Within r²SCAN+rVV10 shifted to the HSE06 gap, C$_{31}$H$_{41}$ClCuN$_5$O (#1) is found to have a refractive index at 589 nm (perpendicular to the ab plane) of 1.68, a refractive index at 589 nm (at 33° from a) of 1.73 and a refractive index at 589 nm (at 36° from b) of 1.83.
Cs6Au2I3Br (C2/m) was studied in r²SCAN+rVV10, where its energy above hull equals 69 meV/atom, its cohesive energy equals 2.79 eV/atom, its density equals 4.48 g/cm³ and its formation energy with spin-orbit coupling equals -1.254 eV/atom.
Within DFT (r2SCAN), Mg$_5$Cu$_4$Ag (#123) is found to have a mean Bader basin volume (Mg) of 5.9 Å³, a mean Bader basin volume (Cu) of 24.9 Å³ and a mean Bader basin volume (Ag) of 28.2 Å³.
Within DFT (r2SCAN), SrV2O6 (C2/m) is found to have an energy of formation of -2.79 eV per atom.